Cd2AsCl (P3m1, trigonal), -1% strain applied along the [0001] axis | PBEsol (remark: without LO-TO splitting) | highest phonon wavenumber at q = 0 (without LO–TO splitting): 213 cm⁻¹
MoSeTe (P-6m2), +2.25% uniaxial strain along [1-100], other dimensions held | PBE+D3(BJ) (remark: without LO-TO splitting) | highest phonon wavenumber at q = 0 (without LO–TO splitting): 333 cm⁻¹
K2AuSbCl6 (Fm-3m) | PBE | direction-averaged hole mass m_h (harmonic mean): 0.310 m0
Rb2CoBi2 (Cmcm) | PBE | a-axis length: 7.800 Å | b-axis length: 15.31 Å | cell length c: 6.329 Å